Computed values

We ran MACE-MPA-0 (machine-learned potential) on NaP₂BiSe₆ [P2₁] ((001) biaxial strain, ε = +0.5%) and found that its total energy per atom referenced to zero strain is 0.096 meV/atom and its half-trace of the in-plane stress tensor (compression negative) is 0.111 GPa.

When InAl₃ [P6₃/mmc] is calculated with DFT-PBE, the volumetric mass density is 4.173 g/cc, the average nearest-neighbor distance ⟨dNN⟩ is 2.887 Å, the lattice constant a is 5.918 Å, the unit-cell parameter c is 5.135 Å and the mean distance between the aluminum site and the 12 closest atoms is 3.017 Å.